DFT results

Compound, Symmetry, System, Theory, Remark, Result, lab value
PbCd₃Te₄, R3m, -, LDA, -, mean electron mass 0.15 electron masses, -
hcp Ag, -, -1% (0001) biaxial strain, revPBE+D3(BJ), -, lowest optical phonon at the zone centre (negative if imaginary) 74.65 cm⁻¹, -
ZrS₂, P3̄m1, -, PBE+D3(BJ), -, lowest optical phonon at the zone centre (negative if imaginary) 157.4 cm⁻¹, -
Zn₂GeGa₅, P3m1, -, optB88-vdW, doubtful: it includes the strain energy of another functional's geometry, energy of formation 0.11 eV per atom, -
Ga₂CS, R3m, uniaxial [0001] strain of +1%, MS2, -, calculated smallest direct gap 1.363 eV, -
YAl5N6, P-3m1, at 12 GPa, r2SCAN, -, change in volume -4.393 %, -
Fe₃Co₂Mn, P3̄m1, -, MACE-MPA-0 (machine-learned potential), -, volume 11.5 Å³ per atom, -
ZrTaSi₄, C2/m, -, r2SCAN, -, energy of formation -0.44 eV per atom, -
Tl₃AsS₃, R3m, at a pressure of 1.5 GPa, PBE, -, mean electron mass 0.37 electron masses, -
Hf₂TiO₆, P3̄m1, -, MACE-MPA-0 (machine-learned potential), -, energy of formation -3.41 eV per atom, -
ZnAu₂PbSn₂, R3m, -, MACE-MPA-0 (machine-learned potential), -, energy of formation -0.12 eV per atom, -
Bi₂Se₃, C2/c, -, r2SCAN, doubtful: it includes the strain energy of another functional's geometry, energy relative to the R-3m structure 88.62 meV/atom, -
ordered HgTe₀.₅S₀.₅, R3̄m, -, PBEsol, doubtful, mean Fermi velocity 7.787 10⁵ m/s, -
RuNiSi₄, R3̄m, at a pressure of 2 GPa, LDA, -, density of states within about 0.2 eV of the Fermi level 0.342 states/eV per atom, -
CuInAsCl, R3m, -, MACE-MPA-0 (machine-learned potential), -, lowest optical phonon at the zone centre (negative if imaginary) -78.57 cm⁻¹, -
Nb5C6, P63/mcm, -, PET-OMat-S (machine-learned potential), -, elastic constant C44 117.2 GPa, -
Co₂AgCu₂, R3̄m, +1.2% (0001) biaxial strain, PET-OMat-S (machine-learned potential), -, volume 12.9 Å³ per atom, -
YSc2InN4, Pmm2, -, HSE06, -, calculated band gap 1.82 eV, -
Bi₃SbSe₃Te₃, R3m, "[112̄0], [11̄00] shear strain component = +3%", rev-vdW-DF2, -, calculated smallest direct gap 0.160 eV, -
ordered Sc₀.₅Ga₀.₅N, P4/mmm, -, PBE, -, lattice constant a 3.115 Å; lattice constant c 4.443 Å; density 5.496 g/cm³; mean distance to the nearest neighbour 2.203 Å; shortest distance from N to its first shell of neighbours 2.203 Å; longest distance from N to its first shell of neighbours 2.221 Å, -
cubic SrTiO3, Pm-3m, +0.5% uniaxial strain along [111], PBEsol, doubtful, lowest optical phonon at the zone centre (negative if imaginary) -92.93 cm⁻¹, -
CuCl₂, -, nanosheet, PBE, -, largest spin moment on one atom 0.490 μB, -
PbPdS₂, Imma, -, r2SCAN, -, lattice constant a 6.484 Å; lattice constant b 11.60 Å; lattice constant c 4.765 Å; density 7.004 g/cm³; mean distance to the nearest neighbour 2.463 Å; shortest distance from Pd to its first shell of neighbours 2.341 Å, -
Mg2Cd2O3S, P4/mmm, -, MACE-MPA-0 (machine-learned potential), without LO-TO splitting, top optical phonon 585 cm⁻¹, -
ordered RuGe₀.₇₅Si₀.₂₅, R3, -, LAK, doubtful: the gap is so narrow that the bands may be inverted, hole mass (harmonic mean over directions) 1.197 m_e, -
SrCaHf2O6, I-42m, -, PBEsol, doubtful: it includes the strain energy of another functional's geometry, energy of formation -3.48 eV per atom, -
Al2SiGeO7, Cm, -, MACE-MPA-0+D3(BJ) (machine-learned potential), without LO-TO splitting, top optical phonon 1098 cm⁻¹, -
ordered Sn₀.₆₂₅Ge₀.₃₇₅, P4̄3m, +2.4% (001) biaxial strain, LDA (VWN), -, density of states within about 0.2 eV of the Fermi level 0.093 states/eV per atom, -
Al₄BiAs₂Sb, R3m, -, MACE-MPA-0 (machine-learned potential), -, energy of formation -0.21 eV per atom, -
NbSnS₂Se₂, P3m1, -, PBE+D3(BJ), -, volume 21.3 Å³ per atom, -
La₂YScO₆, Amm2, at a pressure of 15 GPa, PBEsol, -, longest distance from La to its first shell of neighbours 2.543 Å; change in volume -8.710 %, -
HfB2, P6/mmm, on the lattice of NbB2, PW91, -, calculated band gap 0.00 eV, "unstrained HfB2 (P6/mmm): band gap = 0 eV (a metal, no gap)"